We ran HSE on the (010) BiGaO₃ surface (No. 26) (17.6-Å-thick slab) and found that its calculated band-gap energy is 2.50 eV.
When the (100) surface of Ca3Mg2Al7 (C2/m) (9.2 Å film) is calculated with HSE03, the calculated band-gap energy is 0.00 eV.
We ran HSE03+SOC on a freestanding sheet of Al₂MgSe₄ (No. 166) (1-layer-thick film) and found that its electron effective mass is 0.18 m0.
We ran r²SCAN on Ba₂CaO₁₂PbTi₄ (No. 42) and found that its harmonic average of the effective mass of holes over crystal directions is 1.783 m0.
When an I dopant on a Te site in Pb₄SSe₂Te (No. 10) (1 out of 4) is calculated with r²SCAN, the lattice parameter a is 7.628 angstrom, the lattice constant b is 4.466 angstrom, the c is 7.618 angstrom, the doped-site bond distance d_avg, averaged over the 6 nearest neighbours is 3.308 angstrom and the relative change in volume per atom is 1.316 %.
When BaNi₄O₈ (No. 166) is calculated with r²SCAN, the electronic density of states near the Fermi level (within about 0.4 eV) is 0.389 states/eV per atom, the DOS spin polarization near EF is 13.55 % and the max. atomic spin moment ms is 1.649 Bohr magnetons.
We ran GGA-PBEsol on Cd₂MgO₄Zn (No. 12) and found that its ΘD (elastic) is 439.9 K.
We ran rev-vdW-DF2 on the (100) surface of SrRh2Sn2 (I4/mmm) (4.4 Å film) and found that its calculated band-gap energy is 0.00 eV.
We ran r²SCAN on Ag₂Ba₂Cu₂S₃Se (No. 8) (remark: doubtful: the cell and its end members may not have kept one structure) and found that its ΔH_mix relative to BaAgCuSe₂ (Cmme) and BaAgCuS₂ (Cmme) is 0.941 meV/atom.
When the (112̄0) Cd₂S₃SeZn₂ surface (No. 160) (4.0-Å-thick slab) is calculated with HISS, the calculated band-gap energy is 3.68 eV.
When Al₄Pt₂TiW (No. 25) is calculated with AM05, the electronic density of states near the Fermi level (within about 0.4 eV) is 0.562 states/eV per atom.
We ran TPSS on the (100) surface of CsClF2 (C2/m) (12.5 Å film) and found that its ionization potential (IP) is 6.97 eV.
When the (100) AgAuCl₆Fr₂ surface (No. 139) (3.6-Å-thick slab) is calculated with r2SCAN+rVV10 (remark: doubtful: it includes the strain energy of another functional's geometry), the surface energy σ is 0.22 J/m2.
When ordered Mg₀.₇₅Zn₀.₂₅Se (No. 215) is calculated with r2SCAN+SOC, the formation energy from the elements is -1.30 eV/atom.
We ran HSE on a neutral S-on-Se antisite in Al2S2Se (I41md) (40-atom cell) and found that its calculated largest eigenvalue gap in the neighborhood of the Fermi level is 3.888 eV and its calculated highest occupied to lowest unoccupied eigenvalue gap is 3.888 eV.
When a Mn dopant on a Pb site in OPb₂Ti₆ (No. 164) (1 out of 6) is calculated with HSE (remark: doubtful: it includes the strain energy of another functional's geometry), the ΔE_sub is 0.18 eV.
When a neutral O monovacancy (site 1 of 4) in Cu₂NiO₅Si (No. 12) (36-atom simulation cell) is calculated with r²SCAN, the total magnetization of the cell is 14 Bohr magnetons and the max. atomic spin moment ms is 1.692 Bohr magnetons.
When cubic BaFeO₃ (No. 221) is calculated with HSE, the electronic density of states near the Fermi level (within about 0.4 eV) is 0.098 states/eV per atom, the DOS spin polarization near EF is 93.76 % and the max. atomic spin moment ms is 3.727 Bohr magnetons.
When AsClCo₂O₄ (No. 11) is calculated with PBEsol+DMFT, the largest local d moment surviving at long times in the paramagnet is 2.867 Bohr magnetons and the largest instantaneous d-electron local moment is 2.892 Bohr magnetons.
When a neutral O interstitial in InSSe (No. 14) (24-atom supercell, referenced to the pure elements) is calculated with AM05 (remark: doubtful: it includes the strain energy of another functional's geometry), the ΔEf is -0.33 eV.
When the (100) AsNpS surface (No. 129) (3.8-Å-thick slab) is calculated with r²SCAN, the vacuum work function is 4.95 eV.
We ran HSE on a Fe dopant on a Cd site in cadmium silicon phosphide chalcopyrite (1 out of 10) and found that its lattice parameter a is 5.671 angstrom, its c is 10.47 angstrom, its doped-site bond distance d_avg, averaged over the 4 nearest neighbours is 2.441 angstrom and its relative change in volume per atom is -0.937 %.
When an Ag dopant on a Mn site in beta-Al₉Mn₃Si (1 out of 6) is calculated with GGA-PBEsol (remark: doubtful: the moment doesn't fit the electron count, so bands are partly filled on this k-mesh), the total magnetization of the cell is 3.405 Bohr magnetons and the max. atomic spin moment ms is 0.873 Bohr magnetons.
We ran PET-MAD-S 1.6 (machine-learned potential) on Ca₃Zn (No. 62) and found that its wavenumber of the lowest-lying optical phonon at the Brillouin zone centre (negative if imaginary) is 47.06 cm^-1.
We ran HLE17 on a neutral Sn monovacancy in PtSn₂Ti₆ (No. 189) (27-atom simulation cell) and found that its electronic density of states near the Fermi level (within about 0.4 eV) is 1.474 states/eV per atom.
When the (11-20) surface of Gd2Tl (P63/mmc) (5.4 Å film) is calculated with GGA-PBEsol (remark: doubtful: the result may have an error that comes from the set-up or the analysis), the max. atomic spin moment ms is 7.376 Bohr magnetons.
We ran GGA-PBEsol on the (010) Fe₅Ni surface (No. 12) (10.9-Å-thick slab) (remark: not the ground state) and found that its surface energy σ is 3.14 J/m2.
We ran HSE on the (001) C₂OTi₆ surface (No. 136) (18.3-Å-thick slab) and found that its vacuum work function is 3.15 eV.
When L12 MgPt₃ is calculated with r²SCAN, the electronic density of states near the Fermi level (within about 0.4 eV) is 0.732 states/eV per atom.
When Pd₆YZn₅ (No. 65) is calculated with r²SCAN, the lattice parameter a is 4.096 angstrom, the lattice constant b is 12.43 angstrom, the c is 7.119 angstrom, the mass density is 9.660 g/cm^3, the mean nearest-neighbour distance is 2.647 angstrom and the minimum nearest-neighbour distance is 2.611 angstrom.
When the (001) surface of ScPdP (Pnma) (14.9 Å film) is calculated with GGA-PBEsol, the vacuum work function is 3.18 eV.
We ran r²SCAN on the (100) marcasite iron disulfide surface (No. 58) (6.6-Å-thick slab) and found that its surface energy σ is 2.05 J/m2.